First-principles data

| formula | space group | system | theory | remark | surface energy per unit area [J m⁻²] |
|---|---|---|---|---|---|
| orthorhombic barium metaniobate (1 0 0) | Pbam | 6.1 Å thick film | DFT (PBEsol) | - | 0.76 |
| rhombohedral AuRh$_{2}$Y$_{4}$ (10$\bar{1}$1) | R$\bar{3}$m | 4.1 Å thick film | optB88-vdW | doubtful: it includes the strain energy of another functional's geometry | 1.33 |
| tetragonal Pd$_{4}$TaMg$_{3}$ (1 1 0) | P4/mmm | 8.3 Å thick film | HSE12s | doubtful: it includes the strain energy of another functional's geometry | 1.37 |
| rhombohedral V$_{2}$TiC$_{2}$ (11$\bar{2}$0) | R$\bar{3}$m | 7.3 Å thick film | r2SCAN+D3(BJ) | - | 3.96 |
| tetragonal Ti$_{6}$C$_{2}$N (1 0 0) | P4$_{2}$/mnm | 5.0 Å thick film | SevenNet-0 (machine-learned potential) | - | 2.37 |
| Zr6MoRh | #139 | (100) surface, 4.6-Å-thick slab | DFT (PBEsol) | - | 1.67 |
| tetragonal ordered ZrIn$_{0.5}$Al$_{0.5}$ (1 0 0) | I$\bar{4}$m2 | 10.4 Å thick film | TM | doubtful: it includes the strain energy of another functional's geometry | 1.91 |
| tetragonal MgBaPF (1 0 0) | P4/nmm | 8.6 Å thick film | vdW-DF-C09 | doubtful: it includes the strain energy of another functional's geometry | 1.07 |